DFT results

## reaction Cu(P(CH3)3)(acac)* → Cu(P(CH3)3)* + acac* on Al/Cu-terminated θ-CuAl2(101), acac: acetylacetonate
r²SCAN+rVV10//rev-vdW-DF2 results
remark: the same calculation in rev-vdW-DF2 missed its lab check; no saddle, as the path falls straight to the products; the top lies below the separated reactants or products
barrier along the proposed path, relative to the adsorbed reactant: -0.05 eV
top of the proposed energy profile, with the gas-phase reactant as the zero of energy: -3.09 eV

## surface step AlH3(N(CH3)3)* → N(CH3)3* + AlH3* on Al-precovered Ru(0001) (13.8 Al per nm²), 1.02 nm² surface supercell
r²SCAN+rVV10//rev-vdW-DF2 results
remark: the same calculation in rev-vdW-DF2 missed its lab check on clean surfaces' barriers; an adsorbed state may be short-lived; the surface itself rearranges; no saddle, as the path falls straight to the products; the top lies below the separated reactants or products
barrier along the proposed path, relative to the adsorbed reactant: -0.17 eV

## I transfer from adsorbed SiClI to the Mo/Si-terminated tetragonal MoSi2(110) surface to give SiCl* and I*
r²SCAN+rVV10//rev-vdW-DF2 results
remark: the same calculation in rev-vdW-DF2 missed its lab check; no saddle, as the path falls straight to the products
barrier along the proposed path, relative to the adsorbed reactant: 0.13 eV

## CHC(O)CHC(CH)O* → CHC(O)CC(CH)O* + H* on Ir(100)
r²SCAN+rVV10//rev-vdW-DF2 results
remark: the same calculation in rev-vdW-DF2 missed its lab check; the barrier may be far too high, as the top wasn't joined to the reactant; no saddle, as the path falls straight to the products
barrier along the proposed path, relative to the adsorbed reactant: 0.65 eV

## reaction MoCp2Cl2* → MoCpCl2* + (Cp)* on Mo(110) precovered with 9.1 CO per nm², 1.75 nm² surface supercell
rev-vdW-DF2 results
remark: this method missed its lab check on clean surfaces' barriers; an adsorbed state may be short-lived; the barrier may be far too high, as the path may not begin at the reactant's lowest pose; no saddle, and the path may rise further
barrier along the proposed path, relative to the adsorbed reactant: 1.22 eV

## the reaction cyclo[C(CH3)N(CH3)SiHN(CH3)]* → cyclo[C(CH3)N(CH3)SiN(CH3)]* + H* on Ni(111)
r²SCAN+rVV10//rev-vdW-DF2 results
remark: the same calculation in rev-vdW-DF2 missed its lab check; the barrier may be far too high, as the top wasn't joined to the reactant; no saddle, as the path falls straight to the products
barrier along the proposed path, relative to the adsorbed reactant: 0.30 eV

## iodine transfer from adsorbed SiI2N(CH3)2 to the Si-terminated HfSi(210) surface (b < c < a setting) to form adsorbed SiIN(CH3)2
r²SCAN+rVV10//rev-vdW-DF2 results
remark: the same calculation in rev-vdW-DF2 missed its lab check; no saddle, as the path falls straight to the products
barrier along the proposed path, relative to the adsorbed reactant: 0.13 eV

## surface Co(CO)3(NO) splitting into Co(CO)2(NO) and CO, all adsorbed, on Co/Si-terminated CoSi(100) precovered with 12.8 H per nm², 1.17 nm² surface supercell
rev-vdW-DF2 results
remark: this method missed its lab check on clean surfaces' barriers; the layer rearranges into a higher form than its reference, and a lower one may exist; an adsorbed state may be short-lived; it may split as it lands; the barrier may be far too high, as the top wasn't joined to the reactant; no saddle, as the path falls straight to the products
barrier along the proposed path, relative to the adsorbed reactant: 0.26 eV